{"compound": "IrSi", "space_group": "Pnma", "system": "MnP-type structure, axes b < a < c, in tension along [100], other stresses relaxed", "method": "r2SCAN", "small-strain Young's modulus [GPa]": 386}
{"compound": "TaC", "space_group": "Fm-3m", "system": "tensile loading in the [111] direction, uniaxial stress state", "method": "r2SCAN", "small-strain Young's modulus [GPa]": 483}
{"compound": "InN", "space_group": "P63mc", "system": "wurtzite structure, in tension along [0001], other stresses relaxed", "method": "r2SCAN", "small-strain Young's modulus [GPa]": 181}
{"compound": "TaN", "space_group": "P-62m", "system": "ε phase, uniaxial tension along [2-1-10], other stresses relaxed", "method": "r2SCAN", "small-strain Young's modulus [GPa]": 461}
{"compound": "Si2N2O", "space_group": "Cmc21", "system": "sinoite structure, c < b < a convention, loaded in tension along [001], lateral stresses free to relax", "method": "r2SCAN", "small-strain Young's modulus [GPa]": 331}
{"compound": "CrSi2", "space_group": "P6222", "system": "C40 phase, under uniaxial tensile stress along [2-1-10]", "method": "r2SCAN", "small-strain Young's modulus [GPa]": 419}
{"compound": "PtAl2", "space_group": "Fm-3m", "system": "C1 fluorite lattice, compression ∥ [111], all other σij = 0", "method": "r2SCAN", "small-strain Young's modulus [GPa]": 135}